Simulation summary

Na3DyCl6 (P21/c) was studied in r2SCAN+rVV10, where its root mean square displacement (RMSD) of Na along the crystallographic a axis at 298 K equals 0.183 angstrom, its Na rms displacement from equilibrium along b, ⟨u_b²⟩^(1/2), at 298 K equals 0.155 angstrom, its Na c-axis RMS displacement at 298 K equals 0.222 angstrom, its root mean square displacement (RMSD) of Dy along the crystallographic a axis at 298 K equals 0.130 angstrom, its Dy rms displacement from equilibrium along b, ⟨u_b²⟩^(1/2), at 298 K equals 0.119 angstrom and its Dy c-axis RMS displacement at 298 K equals 0.130 angstrom.

Within r2SCAN meta-GGA, rhombohedral gadolinium aluminum borate (GdAl3(BO3)4) (R32, rhombohedral) is found to have an O c-axis RMS displacement at 298 K of 0.080 angstrom and a u_rms,⊥c(O, 298 K) of 0.068 angstrom.

Within r2SCAN+rVV10, Ba2SiSe4 (P21/m) is found to have a root mean square displacement (RMSD) of Ba along the crystallographic a axis at 298 K of 0.124 angstrom, a Ba rms displacement from equilibrium along b, ⟨u_b²⟩^(1/2), at 298 K of 0.132 angstrom, a Ba c-axis RMS displacement at 298 K of 0.108 angstrom, a root mean square displacement (RMSD) of Si along the crystallographic a axis at 298 K of 0.106 angstrom, a Si rms displacement from equilibrium along b, ⟨u_b²⟩^(1/2), at 298 K of 0.104 angstrom and a Si c-axis RMS displacement at 298 K of 0.103 angstrom.

Within r2SCAN meta-GGA, rhombohedral Ag6MgF8 (R-3, rhombohedral) is found to have an Ag c-axis RMS displacement at 298 K of 0.134 angstrom, a u_rms,⊥c(Ag, 298 K) of 0.145 angstrom, a Mg c-axis RMS displacement at 298 K of 0.098 angstrom, a u_rms,⊥c(Mg, 298 K) of 0.103 angstrom, a F c-axis RMS displacement at 298 K of 0.150 angstrom and a u_rms,⊥c(F, 298 K) of 0.137 angstrom.

anti-Ruddlesden–Popper Ca4Bi2O was studied in r2SCAN+rVV10, where its Ca c-axis RMS displacement at 298 K equals 0.126 angstrom, its u_rms,⊥c(Ca, 298 K) equals 0.099 angstrom, its Bi c-axis RMS displacement at 298 K equals 0.092 angstrom, its u_rms,⊥c(Bi, 298 K) equals 0.098 angstrom, its O c-axis RMS displacement at 298 K equals 0.267 angstrom and its u_rms,⊥c(O, 298 K) equals 0.082 angstrom.

Sr2YRuO6 (P21/c) was studied in r2SCAN meta-GGA, where its root mean square displacement (RMSD) of Ru along the crystallographic a axis at 298 K equals 0.053 angstrom, its Ru rms displacement from equilibrium along b, ⟨u_b²⟩^(1/2), at 298 K equals 0.053 angstrom, its Ru c-axis RMS displacement at 298 K equals 0.054 angstrom, its root mean square displacement (RMSD) of O along the crystallographic a axis at 298 K equals 0.088 angstrom, its O rms displacement from equilibrium along b, ⟨u_b²⟩^(1/2), at 298 K equals 0.091 angstrom and its O c-axis RMS displacement at 298 K equals 0.090 angstrom.

trigonal AgNiInF6 (P-31c, trigonal) was studied in r2SCAN+U, where its Ag c-axis RMS displacement at 298 K equals 0.122 angstrom, its u_rms,⊥c(Ag, 298 K) equals 0.133 angstrom, its Ni c-axis RMS displacement at 298 K equals 0.136 angstrom, its u_rms,⊥c(Ni, 298 K) equals 0.101 angstrom, its In c-axis RMS displacement at 298 K equals 0.142 angstrom and its u_rms,⊥c(In, 298 K) equals 0.100 angstrom.

LiNbF6 (R-3) was studied in r2SCAN meta-GGA, where its Li c-axis RMS displacement at 298 K equals 0.137 angstrom, its u_rms,⊥c(Li, 298 K) equals 0.145 angstrom, its Nb c-axis RMS displacement at 298 K equals 0.100 angstrom, its u_rms,⊥c(Nb, 298 K) equals 0.109 angstrom, its F c-axis RMS displacement at 298 K equals 0.144 angstrom and its u_rms,⊥c(F, 298 K) equals 0.149 angstrom.

Within r2SCAN meta-GGA, monoclinic SrGeN2 (C2/c, monoclinic) is found to have a root mean square displacement (RMSD) of Sr along the crystallographic a axis at 298 K of 0.098 angstrom, a Sr rms displacement from equilibrium along b, ⟨u_b²⟩^(1/2), at 298 K of 0.098 angstrom, a Sr c-axis RMS displacement at 298 K of 0.075 angstrom, a root mean square displacement (RMSD) of Ge along the crystallographic a axis at 298 K of 0.059 angstrom, a Ge rms displacement from equilibrium along b, ⟨u_b²⟩^(1/2), at 298 K of 0.059 angstrom and a Ge c-axis RMS displacement at 298 K of 0.058 angstrom.

cuspidine-type Gd4Ga2O9 was studied in r2SCAN meta-GGA, where its root mean square displacement (RMSD) of O along the crystallographic a axis at 298 K equals 0.085 angstrom, its O rms displacement from equilibrium along b, ⟨u_b²⟩^(1/2), at 298 K equals 0.084 angstrom and its O c-axis RMS displacement at 298 K equals 0.092 angstrom.

orthorhombic calcium tellurate (CaTeO4) (Pbcn, orthorhombic) was studied in r2SCAN meta-GGA, where its root mean square displacement (RMSD) of O along the crystallographic a axis at 298 K equals 0.094 angstrom, its O rms displacement from equilibrium along b, ⟨u_b²⟩^(1/2), at 298 K equals 0.087 angstrom and its O c-axis RMS displacement at 298 K equals 0.090 angstrom.

Within r2SCAN meta-GGA, monoclinic SrLaMgTaO6 (Pc, monoclinic) is found to have a root mean square displacement (RMSD) of Mg along the crystallographic a axis at 298 K of 0.069 angstrom, a Mg rms displacement from equilibrium along b, ⟨u_b²⟩^(1/2), at 298 K of 0.068 angstrom, a Mg c-axis RMS displacement at 298 K of 0.067 angstrom, a root mean square displacement (RMSD) of Ta along the crystallographic a axis at 298 K of 0.057 angstrom, a Ta rms displacement from equilibrium along b, ⟨u_b²⟩^(1/2), at 298 K of 0.057 angstrom and a Ta c-axis RMS displacement at 298 K of 0.056 angstrom.

hexagonal TlCu(CO3)(OH) (P6_3/m, hexagonal) was studied in r2SCAN+rVV10, where its C c-axis RMS displacement at 298 K equals 0.104 angstrom, its u_rms,⊥c(C, 298 K) equals 0.109 angstrom, its O c-axis RMS displacement at 298 K equals 0.111 angstrom and its u_rms,⊥c(O, 298 K) equals 0.140 angstrom.

tetragonal Dy5Ni2Sb (I4/mcm, tetragonal) was studied in r2SCAN meta-GGA, where its Dy c-axis RMS displacement at 298 K equals 0.104 angstrom, its u_rms,⊥c(Dy, 298 K) equals 0.124 angstrom, its Ni c-axis RMS displacement at 298 K equals 0.107 angstrom, its u_rms,⊥c(Ni, 298 K) equals 0.120 angstrom, its Sb c-axis RMS displacement at 298 K equals 0.088 angstrom and its u_rms,⊥c(Sb, 298 K) equals 0.100 angstrom.

Within r2SCAN meta-GGA, tetragonal Ba2InO3F (P4/nmm, tetragonal) is found to have a Ba c-axis RMS displacement at 298 K of 0.081 angstrom, a u_rms,⊥c(Ba, 298 K) of 0.097 angstrom, an In c-axis RMS displacement at 298 K of 0.087 angstrom, a u_rms,⊥c(In, 298 K) of 0.067 angstrom, an O c-axis RMS displacement at 298 K of 0.123 angstrom and a u_rms,⊥c(O, 298 K) of 0.111 angstrom.

β-lithium iron phosphate was studied in r2SCAN+U, where its root mean square displacement (RMSD) of Li along the crystallographic a axis at 298 K equals 0.157 angstrom, its Li rms displacement from equilibrium along b, ⟨u_b²⟩^(1/2), at 298 K equals 0.104 angstrom, its Li c-axis RMS displacement at 298 K equals 0.102 angstrom, its root mean square displacement (RMSD) of Fe along the crystallographic a axis at 298 K equals 0.081 angstrom, its Fe rms displacement from equilibrium along b, ⟨u_b²⟩^(1/2), at 298 K equals 0.071 angstrom and its Fe c-axis RMS displacement at 298 K equals 0.075 angstrom.

rhombohedral AuIrS2 (R-3m, rhombohedral) was studied in r2SCAN meta-GGA, where its Au c-axis RMS displacement at 298 K equals 0.068 angstrom, its u_rms,⊥c(Au, 298 K) equals 0.132 angstrom, its Ir c-axis RMS displacement at 298 K equals 0.063 angstrom, its u_rms,⊥c(Ir, 298 K) equals 0.059 angstrom, its S c-axis RMS displacement at 298 K equals 0.066 angstrom and its u_rms,⊥c(S, 298 K) equals 0.072 angstrom.

tetragonal Sm4Si2O7S3 (I4_1/amd, tetragonal) was studied in r2SCAN meta-GGA, where its Sm c-axis RMS displacement at 298 K equals 0.071 angstrom, its u_rms,⊥c(Sm, 298 K) equals 0.081 angstrom, its Si c-axis RMS displacement at 298 K equals 0.071 angstrom, its u_rms,⊥c(Si, 298 K) equals 0.063 angstrom, its O c-axis RMS displacement at 298 K equals 0.082 angstrom and its u_rms,⊥c(O, 298 K) equals 0.093 angstrom.

orthorhombic Ba3Cu2O5 (Immm, orthorhombic) was studied in r2SCAN meta-GGA, where its root mean square displacement (RMSD) of O along the crystallographic a axis at 298 K equals 0.106 angstrom, its O rms displacement from equilibrium along b, ⟨u_b²⟩^(1/2), at 298 K equals 0.089 angstrom and its O c-axis RMS displacement at 298 K equals 0.084 angstrom.

Within r2SCAN+U, Ca3Mn2Ge3O12 (I41/a) is found to have a Ca c-axis RMS displacement at 298 K of 0.079 angstrom, a u_rms,⊥c(Ca, 298 K) of 0.081 angstrom, a Mn c-axis RMS displacement at 298 K of 0.064 angstrom, a u_rms,⊥c(Mn, 298 K) of 0.066 angstrom, a Ge c-axis RMS displacement at 298 K of 0.064 angstrom and a u_rms,⊥c(Ge, 298 K) of 0.068 angstrom.

Within r2SCAN meta-GGA, Li2ZnCl4 (Pnma) is found to have a root mean square displacement (RMSD) of Li along the crystallographic a axis at 298 K of 0.192 angstrom, a Li rms displacement from equilibrium along b, ⟨u_b²⟩^(1/2), at 298 K of 0.194 angstrom, a Li c-axis RMS displacement at 298 K of 0.182 angstrom, a root mean square displacement (RMSD) of Zn along the crystallographic a axis at 298 K of 0.146 angstrom, a Zn rms displacement from equilibrium along b, ⟨u_b²⟩^(1/2), at 298 K of 0.146 angstrom and a Zn c-axis RMS displacement at 298 K of 0.114 angstrom.

monoclinic PdNb2O6 (C2/c, monoclinic) was studied in r2SCAN meta-GGA, where its root mean square displacement (RMSD) of O along the crystallographic a axis at 298 K equals 0.088 angstrom, its O rms displacement from equilibrium along b, ⟨u_b²⟩^(1/2), at 298 K equals 0.094 angstrom and its O c-axis RMS displacement at 298 K equals 0.078 angstrom.

Within r2SCAN meta-GGA, rhombohedral BaSrNF (R3m, rhombohedral) is found to have a F c-axis RMS displacement at 298 K of 0.131 angstrom and a u_rms,⊥c(F, 298 K) of 0.146 angstrom.

Within r2SCAN meta-GGA, monoclinic ZrV2Se4 (Cm, monoclinic) is found to have a root mean square displacement (RMSD) of Se along the crystallographic a axis at 298 K of 0.083 angstrom, a Se rms displacement from equilibrium along b, ⟨u_b²⟩^(1/2), at 298 K of 0.081 angstrom and a Se c-axis RMS displacement at 298 K of 0.080 angstrom.